Computed values

Compound  Case  Theory  Remark  Impurity segregation energy with respect to the substitutional position in bulk Cu (negative = attractive) [eV]
grain-boundary Au in fcc Cu, S11 (113)[1-10] symmetric tilt boundary  substituting for Cu 1.2 Å from the boundary plane, one solute atom per 0.85 nm²  r²SCAN  this method missed its lab check  -0.12